{"formula": "Hf2Ru3Sb2", "sg": "R3m", "case": "(10-11) surface, ending in Sb over Ru, Hf, Ru, Sb and Ru, from the bulk band edges", "xc": "DFT-r2SCAN", "CBM depth below vacuum [eV]": 3.5}
{"formula": "monoclinic Sr₂CaMoO₆ (001)", "sg": "P2₁/c", "case": "O-terminated, with 2 Sr beneath, from the bulk band edges", "xc": "DFT-HSE06", "CBM depth below vacuum [eV]": 1.7}
{"formula": "DyPtSb", "sg": "F-43m", "case": "(100) surface, ending in DySb over Pt, from the bulk band edges", "xc": "DFT-r2SCAN", "remark": "4f levels left out", "CBM depth below vacuum [eV]": 3.0}
{"formula": "monoclinic Cu₃Sn(PO₄)₄ (010)", "sg": "Pm", "case": "terminated by 2 O, with Cu₂P₂O₄ beneath, from the bulk band edges", "xc": "DFT-HSE06", "CBM depth below vacuum [eV]": 7.4}
{"formula": "tetragonal Ba₂CaO₂F₂ (101)", "sg": "I4/mmm", "case": "F-terminated, with Ba beneath, from the bulk band edges", "xc": "DFT-HSE06", "CBM depth below vacuum [eV]": -0.1}
{"formula": "monoclinic AgMgNiF₆ (011)", "sg": "C2/c", "case": "F-terminated, with 2 F beneath, from the bulk band edges", "xc": "r2SCAN+U", "CBM depth below vacuum [eV]": 7.1}
{"formula": "cubic Ba₂CePtO₆ (111)", "sg": "Fm3̄m", "case": "terminated by half a plane of Pt, with BaO₃ beneath, from the bulk band edges", "xc": "DFT-HSE06", "CBM depth below vacuum [eV]": 2.2}
{"formula": "trigonal SrMg₂Sb₂ (0001)", "sg": "P3̄m1", "case": "Mg-terminated, with Sb beneath, from the bulk band edges", "xc": "r2SCAN+rVV10", "CBM depth below vacuum [eV]": 2.7}
{"formula": "monoclinic CuCdAlS₃ (010)", "sg": "Cm", "case": "CuCdAlS₃-terminated, with CuCdAlS₃ beneath, from the bulk band edges", "xc": "DFT-HSE06", "CBM depth below vacuum [eV]": 3.8}
{"formula": "AgBiZrS4", "sg": "Imma", "case": "(011) surface, ending in half a plane of Bi over Ag, from the bulk band edges", "xc": "DFT-HSE06", "CBM depth below vacuum [eV]": 3.9}
{"formula": "Ba2ZnSi2O7", "sg": "C2/c", "case": "(010) surface, ending in 2 Ba over 2 O, from the bulk band edges", "xc": "DFT-r2SCAN", "CBM depth below vacuum [eV]": -0.9}
{"formula": "monoclinic Na₂RuO₃ (010)", "sg": "C2/c", "case": "Na₃RuO₄-terminated, with 2 O beneath, from the bulk band edges", "xc": "DFT-r2SCAN", "CBM depth below vacuum [eV]": 2.5}
{"formula": "orthorhombic chromium arsenate (100)", "sg": "Imma", "case": "terminated by O (out of 3 O), with CrAsO₂ beneath, from the bulk band edges", "xc": "r2SCAN+U", "CBM depth below vacuum [eV]": 5.5}
{"formula": "triclinic C₃H₈Cl₅N₂NaO₂Os (100)", "sg": "P1̄", "case": "terminated by Cl (out of H₂ClO), with H₂O (out of H₂ClO) and Cl beneath, from the bulk band edges", "xc": "r2SCAN+rVV10", "CBM depth below vacuum [eV]": 5.4}
{"formula": "tetragonal K₃ZnH₅ (110)", "sg": "I4/mcm", "case": "terminated by half a plane of K₂H₂, with K beneath, from the bulk band edges", "xc": "DFT-HSE06", "CBM depth below vacuum [eV]": 0.0}
{"formula": "La7Mo7O30", "sg": "R-3", "case": "(10-10) surface, ending in 2 O (out of 5 O) over 2 O (out of 3 O), La (out of LaO), LaO, Mo, Mo (out of MoO), O, O (out of MoO), O (out of LaO), O, O (out of 3 O), 2 O, 3 O (out of 5 O) and LaMo, from the bulk band edges", "xc": "DFT-HSE06", "CBM depth below vacuum [eV]": 3.8}
{"formula": "orthorhombic potassium calcium bromide (100)", "sg": "Pnma", "case": "terminated by 2 Br, with K beneath, from the bulk band edges", "xc": "DFT-HSE06", "CBM depth below vacuum [eV]": 2.1}
{"formula": "monoclinic barium bismuthate (001)", "sg": "C2/m", "case": "terminated by half a plane of Bi, with 2 O beneath, from the bulk band edges", "xc": "DFT-r2SCAN", "CBM depth below vacuum [eV]": 3.2}
{"formula": "orthorhombic BaAl₄O₇ (100)", "sg": "Pmn2₁", "case": "BaO-terminated, with Al beneath, from the bulk band edges", "xc": "DFT-r2SCAN", "CBM depth below vacuum [eV]": 0.8}
{"formula": "MgHg3Se4", "sg": "I-42m", "case": "(110) surface, ending in Hg2Se2 over MgHgSe2, from the bulk band edges", "xc": "r2SCAN+rVV10", "CBM depth below vacuum [eV]": 5.6}
{"formula": "cubic Bi₁₃O₂₀ (100)", "sg": "I23", "case": "terminated by 2 O, with 4 Bi beneath, from the bulk band edges", "xc": "DFT-HSE06", "CBM depth below vacuum [eV]": 3.9}
{"formula": "trigonal BiRu₂O₆ (101̄2)", "sg": "P3̄1m", "case": "O-terminated, with Ru beneath, from the bulk band edges", "xc": "DFT-HSE06", "CBM depth below vacuum [eV]": 5.7}
{"formula": "half-Heusler ScNiSb", "sg": "F-43m", "case": "(100) surface, ending in half a plane of Ni over ScSb, from the bulk band edges", "xc": "DFT-HSE06", "CBM depth below vacuum [eV]": 3.4}
{"formula": "tetragonal ordered Sr₀.₈Ca₀.₂O (110)", "sg": "I4/m", "case": "SrO-terminated, with SrO and CaO beneath, from the bulk band edges", "xc": "DFT-HSE06", "CBM depth below vacuum [eV]": -0.5}